First-principles data

We ran PBEsol on Cs2H2Te (C2/c) (-1% biaxial strain in the (010) plane) and found that its energy relative to the unstrained cell is 0.320 meV/atom and its mean in-plane stress, positive in tension is -0.132 GPa.
When tetragonal NiW4 (I4/m) (-1% biaxial strain in the (001) plane) is calculated with MACE-MPA-0 (machine-learned potential), the energy relative to the unstrained cell is 2.225 meV/atom and the mean in-plane stress, positive in tension is -2.310 GPa.
We ran r²SCAN+D3(BJ) on monoclinic CdSr2GeN (P2_1/m) (-3% biaxial strain in the (001) plane) (remark: doubtful) and found that its energy relative to the unstrained cell is 15.39 meV/atom.
We ran PET-OMat-S (machine-learned potential) on monoclinic Cr5RbS8 (C2/m) (+1.5% biaxial strain in the (001) plane) and found that its energy relative to the unstrained cell is 3.390 meV/atom and its mean in-plane stress, positive in tension is 1.857 GPa.
When monoclinic Pt2Ge2TeSe (P2_1) (-1% uniaxial strain along [010]) is calculated with r²SCAN, the energy relative to the unstrained cell is 1.487 meV/atom and the uniaxial stress, positive in tension is -2.341 GPa.
We ran PBEsol on rhombohedral BaGe7P12 (R-3) (+2% biaxial strain in the (0001) plane, other dimensions held) and found that its energy relative to the unstrained cell is 6.109 meV/atom and its mean in-plane stress, positive in tension is 2.292 GPa.
When enargite-type copper selenophosphate (+3% uniaxial strain along [100]) is calculated with r²SCAN, the energy relative to the unstrained cell is 4.140 meV/atom and the uniaxial stress, positive in tension is 2.212 GPa.
We ran PBEsol on trigonal Lu2YLa3O9 (P3m1) (-2% biaxial strain in the (10-10) plane) and found that its energy relative to the unstrained cell is 3.789 meV/atom and its mean in-plane stress, positive in tension is -2.070 GPa.